{"formula": "LaScSb", "sg": "P4/nmm", "xc": "r2SCAN+rVV10", "cell volume per atom [Å³/atom]": 28.4}
{"formula": "PrAlH6", "sg": "R-3m", "xc": "r2SCAN", "E_f [eV atom⁻¹]": -0.38}
{"formula": "Ho2PtZn", "sg": "Fm-3m", "xc": "r2SCAN", "E_f [eV atom⁻¹]": -0.89}
{"formula": "beta-BaCu2S2", "xc": "r2SCAN", "theoretical density [g/cm³]": 5.72, "energy relative to the most stable decomposition products [meV/atom]": 12, "E_coh [eV atom⁻¹]": 4.25}
{"formula": "LiZnAlF6", "sg": "P2", "xc": "r2SCAN", "E_f [eV atom⁻¹]": -3.27}
{"formula": "KAg3SnS4", "sg": "I222", "xc": "r2SCAN", "theoretical density [g/cm³]": 4.90, "energy relative to the most stable decomposition products [meV/atom]": 21, "E_coh [eV atom⁻¹]": 3.24}
{"formula": "SrPd2Si2", "sg": "I4/mmm", "xc": "r2SCAN+rVV10", "magnetic moment [μB/atom]": 0.00}
{"formula": "surface of H3C–Si(O)(O)–Si–OH dimers at a strain of +1%", "xc": "PBE", "energy cost of strain and steric crowding [eV per dimer]": 0.88, "ionisation energy I [eV]": 3.97}